{"compound": "Cd1 Cu2 O3", "space_group": "P2/m, monoclinic", "method": "OFR2", "atomic volume [Å³/atom]": 12}